First-principles data

According to r2SCAN, Mg₄RhCu [I422] has a distance between the nearest magnesium and copper atoms of 2.69 Å and a distance between the nearest magnesium and rhodium atoms of 2.69 Å.

According to r²SCAN+rVV10, Cs₃Na₂I₃Br₂ [I4/mmm] has a distance between the nearest sodium and bromine atoms of 2.84 Å, a distance between the nearest sodium and iodine atoms of 2.98 Å and a distance between the nearest cesium and iodine atoms of 3.69 Å.

According to r2SCAN, Zr₃RuIr₂Ga₃ [P6̄2m] has a distance between the nearest ruthenium and gallium atoms of 2.60 Å, a distance between the nearest iridium and gallium atoms of 2.69 Å and a distance between the nearest zirconium and iridium atoms of 2.80 Å.

At the r²SCAN+rVV10 level, SrTb2Se4 [Pnma] shows a distance between the nearest terbium and selenium atoms of 2.80 Å and a distance between the nearest strontium and selenium atoms of 3.20 Å.